CsRbCd₂SbBi (Pmm2), 1/1 superlattice
functional: PET-OMat-S (machine-learned potential)
formation energy per atom: -0.36 eV/atom

TiCrAu₁₀ (Pmmm), 1/1 superlattice
functional: PBEsol
formation energy per atom: -0.07 eV/atom